rhombohedral Sc4SeTe2 [R-3m], +1% biaxial strain parallel to (11-20) / PET-OMat-S (machine-learned potential) / strain energy 1.858 meV per atom / mean biaxial stress (tension positive) 1.190 GPa
rhombohedral AgCl3 [R-3m] / HSE06 / mean atomic volume 27.7 Å³/atom
tetragonal Al4TaC5 [I4/m] / r2SCAN / mean atomic volume 10.0 Å³/atom
rhombohedral Cd5Zn2S6Se [R3m], -3% strain along the [0001] axis, no transverse cell relaxation / PBEsol / directional harmonic mean hole mass ⟨1/m_h*⟩⁻¹ 0.301 m₀ / strain energy 8.012 meV per atom / axial stress under uniaxial loading (tensile positive) -3.324 GPa